Simulation summary

CaAg [#221] by v2-sregTM → mean density of states in a window of roughly ±0.2 eV centred on E$_F$ 0.771 states/eV per atom, Fermi-surface average of v$_F$ 6.128 10⁵ m/s